Computed values

Within r2SCAN meta-GGA, Ag diffusing interstitially in WSi2 (I4/mmm, #139) is found to have a local magnetic moment on Ag in the transition state of 0.0 Bohr magnetons, a V_rel (saddle point) of 30.6 Å^3, a d_min(Ag-Si) at the TS of 2.18 Å and a d_min(Ag-W) at the TS of 2.50 Å.